DFT results

transition-state theory on rev-vdW-DF2//r²SCAN+rVV10 gives the etch step (*Ge)GeI3 → *GeI + GeI2(g) (GeI2 leaving; once the site has reacted with 2 HI) on (2×1) Ge(100) with one hydrogen atom chemisorbed on each atom of the surface dimers (1.28 nm² slab model) (remark: r2SCAN+rVV10 missed its lab check on barriers; the products lie above the transition state; this method's largest rise lies between other states) a decadic logarithm of the rate coefficient in s⁻¹ for passage over the barrier at 25 °C of 7.3, a decadic logarithm of the rate coefficient in s⁻¹ for passage over the barrier at 250 °C of 9.7 and a decadic logarithm of the rate coefficient in s⁻¹ for passage over the barrier at 600 °C of 11.0.

transition-state theory on r²SCAN+rVV10 predicts that the reaction O-H* + Si(OEt)4 + H2O → O-Si(OEt)3* + EtOH + H2O (first ligand exchange) on α-cristobalite SiO2(101) surface with 4.9 single silanol groups/nm² (lateral cell size 1.63 nm²) (remark: this method missed its lab check on barriers; a higher saddle may lie on the way) has a log10 of the rate constant (s⁻¹) for reaction from the adsorbed state at 100 °C of -3.9, a log10 of the rate constant (s⁻¹) for reaction from the adsorbed state at 200 °C of -0.6, a log10 of the rate constant (s⁻¹) for reaction from the adsorbed state at 300 °C of 1.5 and a log10 of the rate constant (s⁻¹) for reaction from the adsorbed state at 400 °C of 3.0.

transition-state theory on HSE06-D3(BJ)//r²SCAN+rVV10 with a ωB97M-V cluster correction gives the etch step (*N)2(*NH)SiCl + HF(g) + H2O(g) → (*N)2(*NH)SiF + HCl(g) + H2O(g) (HF replacing Cl, with H2O as the proton's relay) on β-Si3N4(0001) slab covered with 6.0 Cl/nm² and 6.0 NH/nm² (1.50 nm² slab model) (remark: r2SCAN+rVV10 missed its lab check on barriers) a log10 of the rate constant in s⁻¹ for reaction from the adsorbed state at 25 °C of -13.2, a log10 of the rate constant in s⁻¹ for reaction from the adsorbed state at 250 °C of -2.9 and a log10 of the rate constant in s⁻¹ for reaction from the adsorbed state at 600 °C of 2.4.

transition-state theory on r²SCAN+rVV10 predicts that the reaction O-H* + O-SiH3* → (O)2SiH2* + H2 (later ligand exchange; following O-H* + SiH3(NiPr2) → O-SiH3* + HNiPr2; the grafted Si is bonded to one O of the surface) on Si(100)-(2×1), with one OH and one H on each dimer, and every OH on the same side of the row (1.18 nm² cell) (remark: this method missed its lab check on barriers; may be largely strain) has a decadic logarithm of the unimolecular rate constant in s⁻¹ for barrier crossing at 100 °C of -9.0, a decadic logarithm of the unimolecular rate constant in s⁻¹ for barrier crossing at 200 °C of -4.8, a decadic logarithm of the unimolecular rate constant in s⁻¹ for barrier crossing at 300 °C of -2.0 and a decadic logarithm of the unimolecular rate constant in s⁻¹ for barrier crossing at 400 °C of -0.1.

transition-state theory on HSE06-D3(BJ)//r²SCAN+rVV10 predicts that the etch step (*Si)GeCl3 + *Si-Cl → *Si-*Si + GeCl4(g), where the two that stay were already bonded before the step (GeCl4 leaving, with a neighbour's Cl; once the site has reacted with 2 HCl) on Si0.5Ge0.5(100)-(2×1):Cl (one Cl per dimer atom) (four-coordinate Ge site, Ge-Cl = 2.15/2.15/2.15 Å and Ge-Si = 2.43 Å in the initial state, 2.43 Å bond dissociates, 1.22 nm² periodic cell) (remark: r2SCAN+rVV10 missed its lab check on barriers; includes the strain of a crowded layer; one random arrangement of the alloy) has a decadic logarithm of the rate coefficient in s⁻¹ for passage over the barrier at 25 °C of -18.2, a decadic logarithm of the rate coefficient in s⁻¹ for passage over the barrier at 250 °C of -4.3 and a decadic logarithm of the rate coefficient in s⁻¹ for passage over the barrier at 600 °C of 3.0.

transition-state theory on rev-vdW-DF2//r²SCAN+rVV10 predicts that the reaction O-H* + GaMe3 → O-GaMe2* + CH4 (first ligand exchange) on hydroxylated monoclinic HfO2(-111) with 2.3 terminal OH, 2.3 bridging OH and 2.3 H2O per nm² (lateral cell area of 1.31 nm²) (remark: r2SCAN+rVV10 missed its lab check on barriers; other bonds change too) has a log10 of the rate constant in s⁻¹ from the adsorbed state at 100 °C of 6.2, a log10 of the rate constant in s⁻¹ from the adsorbed state at 200 °C of 7.7, a log10 of the rate constant in s⁻¹ from the adsorbed state at 300 °C of 8.7 and a log10 of the rate constant in s⁻¹ from the adsorbed state at 400 °C of 9.4.